DFT results

Calculations on CH3CH2I(a) → CH3CHI(a) + H(a) on Ru(0001) precovered with 1.3 hexafluoroacetylacetonato ligands/nm² (1.59 nm² cell, hfac: hexafluoroacetylacetonate) with RPBE//rev-vdW-DF2 (remark: only an estimate, as no saddle converged; the clean surface's cell may differ in width; the clean surface's value is doubtful; further bonds break past the saddle) yield a transition-state energy relative to that on the clean surface, both referenced to the gas phase of 0.42 eV.

With r²SCAN ΔSCF on r²SCAN+rVV10 geometries, we obtain for a C atom (in C5H7O2; bonded to H and 2 C) of reacted acetylacetone (enol) (split into C5H7O2 (on Zr) and H (on O)) on clean (001) face of ZrO2 in the monoclinic phase (surface coverage 0.93 nm⁻²) (remark: its lab check passed, but had no case like this; the surface is metastable, as it has a lower form; other products may be lower) a C 1s core ionization energy (relative to the vacuum level of the surface with no adsorbate, calibrated using one experimental peak) of 290.31 eV.